PBE+D3(BJ) predicts that bismuth telluride (Bi2Te3) (R-3m, no. 166) (+1.5% (0001) biaxial strain, out-of-plane dimension fixed) (remark: doubtful: the gap is so narrow that the bands may be inverted) has a hole effective mass m_h* harmonically averaged over directions of 0.066 m0. Measurements on unstrained Bi2Te3 (R-3m) find a hole mass of 0.21 m_e (300 K).
DFT (PBEsol) gives hexagonal InGaO3 (uniaxial strain ∥ [0001]: +3%, transverse dimensions constant) (remark: without LO-TO splitting) a highest optical phonon frequency at Γ of 599 1/cm.
DFT (PBE) predicts that titanium monosilicide (TiSi) (Fm-3m, no. 225) has a D(E) averaged from about 0.2 eV below to about 0.2 eV above E_F of 0.302 states/eV per atom, an average Fermi velocity of 3.419 10⁵ m/s, an orientationally averaged unscreened plasma frequency of 2.300 eV and a product of resistivity and electron mean free path, averaged over directions of 35.88 10⁻¹⁶ Ω m².
DFT (PBE) predicts that Hf2Ti2VN5 (R-3m, no. 166) (uniaxially strained by -1.5% along [11-20]) has a lattice parameter c of 37.66 Å, a ρ of 9.337 g cm⁻³, a mean nearest-neighbour (NN) spacing of 2.153 Å, a shortest bond length from N to its first coordination sphere of 2.108 Å, a largest N–ligand distance in the first coordination shell of 2.237 Å and a mean transverse normal strain of 0.383 %.
DFT (PBE) predicts that CoNi2Cu2 (R3m, no. 160) has a mean atomic volume of 11.3 Å³/atom.
DFT (PBE) predicts that CdHgPCl (Pmm2, no. 25) (+2.4% biaxial strain parallel to (010)) has an a-axis length of 4.478 Å, a b-axis lattice constant of 4.630 Å, a lattice parameter c of 5.939 Å, a ρ of 5.118 g cm⁻³, a mean nearest-neighbour (NN) spacing of 2.546 Å and a shortest bond length from Hg to its first coordination sphere of 2.438 Å.
DFT-LDA gives titanium dioxide-II (uniaxially strained by +1% along [001]) a largest O–ligand distance in the first coordination shell of 2.050 Å and a mean transverse normal strain of -0.320 %.
DFT (PBE) gives AlB4N4P (R3m, no. 160) (+0.75% biaxial strain parallel to (0001)) a perpendicular strain ε_⊥ along the (0001) normal of -0.221 %.
r2SCAN meta-GGA predicts that hcp Ni (P63/mmc) (remark: doubtful) has a magnetic moment of 0.75 μ_B/atom. Experiment gives Ni (fcc, Fm-3m) a saturation moment per atom of 0.61 μB (298 K).
HSE06@PBE predicts that GeSi3 (R3m) (-0.75% biaxial strain in the (0001) plane) has a calculated E_g^dir of 1.912 eV.
LAK predicts that WNbSi2 (Pmc21, no. 26) has a calculated band-gap energy of 0.00 eV.
PET-MAD-S 1.6 (machine-learned potential) gives TaGe (F-43m, no. 216) (remark: without LO-TO splitting) a highest optical phonon frequency at Γ of 236 1/cm.
RPBE predicts that Ba3ZrTi2O9 (Pmm2) (remark: doubtful) has a hole effective mass m_h* harmonically averaged over directions of 1.363 m0.
DFT (PBE) gives Hf3Zr3Al2N2 (Amm2) a D(E) averaged from about 0.2 eV below to about 0.2 eV above E_F of 0.517 states/eV per atom.
PET-MAD-S 1.6 (machine-learned potential) predicts that HfSnO4 (Cmmm, no. 65) (uniaxial strain ∥ [010]: -1.5%, transverse dimensions constant) (remark: without LO-TO splitting) has a highest optical phonon frequency at Γ of 800 1/cm.
DFT-LDA predicts that lithium metasilicate (Li2SiO3) (Cmc21, no. 36) (-1.2% biaxial strain parallel to (001)) has an electron effective mass of 0.57 m0.
DFT (PBEsol) gives Mn2Co2N (Cmmm, no. 65) (uniaxial strain ∥ [100]: +1.5%, transverse dimensions constant) a D(E) averaged from about 0.2 eV below to about 0.2 eV above E_F of 0.777 states/eV per atom, a near-E_F spin polarization of 14.78 %, a maximum local spin moment of 2.567 μB, a strain energy of 2.180 meV per atom and a uniaxial stress σ (positive in tension) of 4.432 GPa.
SevenNet-0 (machine-learned potential) gives Fe2Co3Pt7Cu2 (P4mm, no. 99) (remark: without LO-TO splitting) a highest optical phonon frequency at Γ of 244 1/cm.
DFT (PBEsol) predicts that Ag2CuBr3 (P-3m1, no. 164) has an a-axis length of 3.874 Å, a lattice parameter c of 9.855 Å, a ρ of 6.728 g cm⁻³ and a mean nearest-neighbour (NN) spacing of 2.742 Å.
DFT (PBE) gives a sheet of RuCrCl6 a magnetic moment of 0.50 μ_B/atom.
DFT (PBEsol) gives LuAgS2 (I41/amd, no. 141) (-1.6% biaxial strain parallel to (100)) an electron effective mass of 0.25 m0.
DFT-LDA gives K5SeCl3 (P-62m, no. 189) (lattice parameters set to K5TeCl3 values) a mean nearest-neighbour (NN) spacing of 3.001 Å and an average nearest-neighbor distance at the 6-coordinate Se site of 3.155 Å.
DFT (PBEsol) predicts that NbPF (Cmmm, no. 65) has a formation energy per atom of -1.17 eV per atom.
TPSS predicts that Ba2TiRuO6 (P4/mmm, no. 123) (-1.5% biaxial strain parallel to (001)) (remark: doubtful) has a magnetic moment of 0.11 μ_B/atom.
DFT (PBE) predicts that PbFe2SnO6 (P4/mmm, no. 123) (at 1.5 GPa) has a D(E) averaged from about 0.2 eV below to about 0.2 eV above E_F of 0.347 states/eV per atom, a near-E_F spin polarization of 5.96 % and a maximum local spin moment of 2.958 μB.
PET-OMAD-S (machine-learned potential) gives Sr2H2ClBr (P4mm) (remark: without LO-TO splitting) a highest optical phonon frequency at Γ of 945 1/cm.
DFT (PBEsol) gives Sn3HfO8 (Pmmm, no. 47) a calculated band-gap energy of 1.55 eV.
SevenNet-0 (machine-learned potential) gives strontium titanate (SrTiO3) (Pm-3m, no. 221) (lattice parameters set to SrFeO3 values) a bulk modulus B_0 of 185 GPa. Experimentally, unstrained SrTiO3 (tausonite, Pm-3m) has a bulk modulus of 176 GPa (powder, isothermal, static compression).
DFT (PBEsol) predicts that strontium zirconium selenide (SrZrSe3) (P63/mmc, no. 194) has a formation energy per atom of -1.49 eV per atom.
r2SCAN meta-GGA predicts that BC8 carbon (-2.4% biaxial strain parallel to (110)) has a hole effective mass m_h* harmonically averaged over directions of 0.457 m0 and an average in-plane stress (tensile positive) of -30.90 GPa. Experiment gives unstrained C (diamond, Fd-3m) a hole mass of 0.75 m_e (300 K, density-of-states).
r2SCAN meta-GGA gives NbGeSiO6 (P2, no. 3) a mean atomic volume of 17.1 Å³/atom.
DFT (PBE) gives Tm7Ni4InGe12 (P4/m, no. 83) a formation energy per atom of -0.67 eV per atom.